- divanadium carbide in P-3m1, isolated Mg solute atom: r²SCAN solution energy of Mg on the V site 2.16 eV, solution energy of Mg on the V site at saturation 2.16 eV, volume change per Mg atom substituting for V 4.0 Å3, Mg–vacancy binding energy for Mg on the V site 1.09 eV